formula, symmetry, system, theory, remark, result
Hf on Si's site near the interface of orthorhombic Hf0.5Zr0.5O2(100) on amorphous SiO2, -, "2.1 Å into the amorphous SiO2 from interface 2, at a site bonded to 4 O", TASK, one site in one model; includes a wider rearrangement of the stack; involves a charge at which the stack's own anions bond to each other; not converged with the cell's size; its depth differs with its charge; the same calculation in HSE06 missed its lab check, effective correlation energy U (charge +3) -0.56 eV; effective correlation energy U (charge +2) 0.69 eV; effective correlation energy U (charge +1) -0.57 eV
antipolar Pbca phase of HfO2 with Na substituted on 6.25% of the cation sites and 4.69% of the O sites vacant for charge compensation, -, "relaxed lattice parameters and positions (zero stress), one Hf30Na2O61 SQS, no configurational averaging", r²SCAN+rVV10, not checked against measurements, shortest edge of the pseudocubic cell 4.990 Å; middle edge of the pseudocubic cell 5.096 Å; longest edge of the pseudocubic cell 5.211 Å
AlI2 adsorbed on Al/Cu-terminated η2-CuAl(001) (axes b < c < a), -, -, rev-vdW-DF2, "some starts fell apart, so it may be short-lived", net Bader charge on the adsorbate -0.65 e; work function change on adsorption (one adsorbate per 1.23 nm²) 0.24 eV; highest harmonic wavenumber of the adsorbate 294 cm-1
amorphous InGaZnO_x (In/Ga/Zn molar ratio 5/1/3), -, "O atom (bonded to 2 In and 2 Zn; 2.68 Å from the defect) at interstitial H (charge -1; as a hydroxyl; nearest metals In at 2.5 Å, In at 2.5 Å, Zn at 2.5 Å, In at 2.6 Å and In at 2.7 Å)", DFT (r2SCAN), "not checked against measurements; a learned potential made the glass; it may ionize in a larger cell; metals trap two of the electrons, and in HSE06 such forms are almost never as stable as charge +1; includes a lasting rearrangement of the glass; without the cell's charged background, about 0.2 eV higher per unit of positive charge; with the core hole its sign may differ", initial-state O 1s binding-energy shift (relative to its element's mean in the defect-free film) 0.00 eV; initial-state O 1s binding-energy shift (relative to the same atom without the defect) -0.42 eV
unmodified TiN (100) surface, -, "ordered monolayer of the amine C4H11N (R-NH2 → RNH2*, R = butyl), Γ = 4.48 molecules nm⁻², 2/cell", optB88-vdW on rev-vdW-DF2 geometries, "this kind of calculation missed its lab check; such changes were mostly too negative; noisy by about 0.05 eV; its size may be too small, as electrons can leak through the layer", change in work function on coating -1.52 eV
ordered Hf0.5Zr0.5O2, Pc, "oxygen vacancy defect paired with tantalum replacing hafnium, polar orthorhombic phase, Hf and Zr in alternate (001) planes, charge 0, spin 1/2, on the O site with 2 Hf and 2 Zr at a mean 2.19 Å, about C1 symmetry, nucleus: Ta with 6 O at 2.03 to 2.18 Å, part of the defect and with the most spin", hybrid DFT (HSE06), -, net spin on the atom (in its Voronoi cell) 0.613 electrons; net s spin on the atom (in its PAW sphere) 0.087 electrons; net p spin on the atom (in its PAW sphere) 0.003 electrons; net d spin on the atom (in its PAW sphere) 0.547 electrons; net f spin on the atom (in its PAW sphere) 0.001 electrons
N diffusion along the coincidence interface of Ru(0001) with N-terminated wurtzite AlN(000-1), -, "4:3 coincidence cell, rotation angle 30°, AlN strained by 0.5% and 0.5%", DFT (r2SCAN), this method missed its lab check; an idealized interface, segregation energy from its most stable site in bulk Ru (negative if bound) -0.63 eV
product complex for the gas-phase silylation reaction MoOF4 + SiH2Cl2 → MoO(SiHCl2)F3 + HF, -, singlet spin state, PW6B95-D3(BJ)//ωB97X-D3(BJ), not checked against measurements, enthalpy at 298 K relative to the separated reactants 61.7 kJ/mol
amorphous In-Ga-Zn oxide (In:Ga:Zn = 1:3:6), -, "Zn atom (bonded to 3 O and 1 H; to 4 O without the defect; 1.68 Å from the defect) at an O vacancy holding one H (charge +1; as H on metal; the missing O was bonded to 4 Zn; nearest metals Zn at 2.0 Å, Zn at 2.0 Å, Zn at 2.9 Å, Zn at 2.9 Å and Zn at 3.3 Å)", DFT (r2SCAN), "not checked against measurements; a learned potential made the glass; without the cell's charged background, about 0.2 eV higher per unit of positive charge; with the core hole its sign may differ", initial-state Zn 1s binding-energy shift (relative to its element's mean in the defect-free film) 0.40 eV; initial-state Zn 1s binding-energy shift (relative to the same atom without the defect) 0.63 eV
hydroxylated (0001) surface of wurtzite ZnO with 5.6 bridging OH groups per nm², -, "N atom (bonded to 2 C, and to Zn of the surface) of intact adsorbed pyridine, adsorbed at a surface density of 0.92 × 10¹⁴ per cm²", HSE06 ΔSCF on r²SCAN+rVV10 geometries, "the slab has an unscreened polarization field; the slab's own field lowers the top's lines by roughly 0.2 eV against the substrate's; a bond of the surface opens; less sure, as electrons probably drifted into a level that the hole pulls down", "core-level N 1s binding energy (from the vacuum level of the adsorbate-free surface, calibrated to one measured line) 403.77 eV"
"indium zinc oxide (amorphous, 2 In per 1 Zn)", -, "O atom (bonded to 4 In; 2.56 Å from the defect) at interstitial H (charge -1; as H on metal; nearest metals In at 1.8 Å, In at 1.9 Å, Zn at 2.9 Å, In at 3.0 Å and In at 3.2 Å)", DFT (r2SCAN), such values missed their lab check; a learned potential made the glass; usually not the lowest form at this charge, quadrupole coupling C_Q of ¹⁷O -2.64 MHz; field-gradient asymmetry η 0.75
reaction TiCpCl3* → Ti(cyclo[CCHCHCHCH])Cl3* + H* on Si-terminated C54-TiSi2(111) precovered with 13.9 H per nm², -, in-plane cell area 1.36 nm², optB88-vdW//rev-vdW-DF2, "the same calculation in rev-vdW-DF2 missed its lab check on clean surfaces' barriers; the surface itself rearranges; the layer rearranges into a higher form than its reference, and a lower one may exist; may include a further rebuilding of the surface; no saddle was found on the path", "energy of the proposed path's top above the adsorbed reactant 1.48 eV; energy of the proposed path's top relative to the gas-phase reactant 0.74 eV; energy of the proposed path's top less that on the clean surface, both relative to the gas 0.41 eV"
Be at the Σ5 symmetric tilt grain boundary with [001] tilt axis and (310) GB plane in bcc Mo, -, "solute on the Mo site 1.2 Å away from the interface plane, boundary area of 0.78 nm² per solute atom", DFT (r2SCAN), this method missed its lab check, segregation energy from a substitutional site in bulk Mo (negative if bound) -0.50 eV
cubic Y2O3, -, "iron replacing yttrium, yttrium site having 6 oxygen neighbours, mean distance 2.28 Å, excess of spin-up over spin-down worth 4 μB at charge -1 and 3 μB at charge -2, charge -1 relaxed to a metastable form", HISS, "a real capture probably passes through an excited state; from an extrapolated curve; such barriers missed their lab check, and real ones can be far lower", Marcus capture barrier (electron capture at charge -1) 0.17 eV
TiO2-ended tetragonal SrTiO3(001) after HF adsorption at 2.5 per nm² on the bare surface, -, surface area of 1.21 nm² per cell, r²SCAN+rVV10, "a rebuilt layer, which a real surface needn't reach", number of broken back bonds in the cell 6
clean rutile TiO2(110) surface, -, "etch step *OH + *OH → *O + H2O(g) (H2O forming from OH and a neighbouring OH; once the site has reacted with 2 HCl), surface area of 1.15 nm² per cell", transition-state theory on rev-vdW-DF2//r²SCAN+rVV10, not checked against measurements; sensitive to the slab's thickness; the initial surface may have a lower form; the products lie above the transition state, log10 of the rate constant of crossing the barrier in s⁻¹ (25 °C) -7.1; log10 of the rate constant of crossing the barrier in s⁻¹ (250 °C) 1.6; log10 of the rate constant of crossing the barrier in s⁻¹ (600 °C) 6.2
adsorbed Ti monomer at a type-B step (triangular microfacet) on Mg(0001), -, -, r²SCAN+rVV10, "this method missed its lab check on metal adatoms; the adatom is metastable, as it's lower once it enters or rearranges the surface", "adsorption energy at the step's foot, from the free atom (negative if bound) -2.866 eV"
"gallium zinc oxide (amorphous, 1 Ga per 1 Zn)", -, "Ga atom (bonded to 4 O; 3.62 Å from the defect) at an O vacancy (charge +2; the missing O was bonded to 2 Ga and 1 Zn; nearest metals Ga at 1.7 Å, Ga at 2.0 Å, Zn at 2.3 Å, Ga at 2.6 Å and Ga at 2.7 Å)", DFT (r2SCAN), "not checked against measurements; a learned potential made the glass; without the cell's charged background, about 0.2 eV higher per unit of positive charge; with the core hole its sign may differ", initial-state Ga 1s binding-energy shift (relative to its element's mean in the defect-free film) 0.29 eV; initial-state Ga 1s binding-energy shift (relative to the same atom without the defect) 0.07 eV
Si-O scission by HF(aq) + H3O⁺(aq) in Si(OH)3-OGa(OH)2(H2O) (Ga silicate cluster), -, "associative mechanism, 3 additional explicit waters, preformed etchant complex at 1 mol/L", ωB97M-V/C-PCM//B3LYP-D4, "this method missed its lab check; the metal has fewer neighbors than in many solids, so may react far more easily than its film; the metal may hold too few waters; forms with a further bridge, which can be much lower, were left out", "log10 of the Eyring rate per bond in s⁻¹ (25 °C, 1 mol/L of preassociated etchant) 1.7"
"SiO2(0001) (α-quartz) slab with a bare, siloxane-closed surface and 3.5 HCl per nm² added", -, "recoil ejection of OH from the surface, OH with 1 O-Si bond to the surface given 6.983 eV of translational energy straight out along the normal, its O starting 0.72 Å under the highest atom, single run in a 1.44 nm² cell at 0 K", r²SCAN molecular dynamics, -, largest displacement in the slab (as the OH comes clear) 0.46 Å
Si, -, "silicon interstitial paired with a substitutional zinc atom, spin state with total moment 1 μB for defect charge +1 and 0 μB for defect charge 0", HISS, it has rearranged away from the named sites; such values missed their lab check, vertical emission energy if radiative (electron capture at charge +1) 0.44 eV; vertical photoionization energy (electron release from charge 0) 0.46 eV; vertical emission energy if radiative (hole capture at charge 0) 0.96 eV; vertical photoionization energy (hole release from charge +1) 0.98 eV
adsorbed Fe cluster of size n = 6 on Rh(111), -, unreacted with the surface, DFT-PBEsol, the same calculation in r2SCAN+rVV10 missed its lab check, energy of the heaped or upright form less the flat-lying form 0.57 eV
otherwise H-saturated Si(110), -, "reaction I* + H* → HI(g) (recombinative desorption) at two top atoms that face each other across a trough (Si-I and Ge-H), A = 1.25 nm² per surface cell", r²SCAN+rVV10, -, zero-point correction to the reaction energy (to the separated products) -0.09 eV
F diffusion along the coincidence interface of Rh(111) with TiN(001), -, "16:11 coincidence cell, rotation angle 4.3°, TiN strained by 2.4% and -0.8%", DFT (r2SCAN), this method missed its lab check; an idealized interface, migration barrier of the pair of substitutional F and a vacancy on Rh sites (along [-101]) 1.69 eV; migration barrier of the pair of substitutional F and a vacancy on Rh sites (along [1-21]) 1.69 eV; migration barrier of the interstitial F (along [-101]) 1.05 eV; migration barrier of the interstitial F (along [1-21]) 1.05 eV